First-principles data

At the LDA level, ordered Hf0.5Ti2.5C2 [P3m1, #156] shows a near-Fermi-level density of states (DOS, window half-width ≈ 0.2 eV) of 0.330 states/eV per atom. According to r2SCAN, Nb2Li3S11 [C2/c, #15] (remark: doubtful: it includes the strain energy of another functional's geometry) has a ΔEf of -0.87 eV atom⁻¹.